Simulation summary

Crystal & Space group & Functional & Shear modulus G [GPa] & E [GPa] \\
\hline
Ga15CoSi8Te8 & #5 & r2SCAN+rVV10 & 34 & 85 \\
SnNiNd & #62 & r2SCAN meta-GGA & 35 & 92 \\